Ag4Pd4La3 [#71] | OFR2 | calculated band gap: 0.00 eV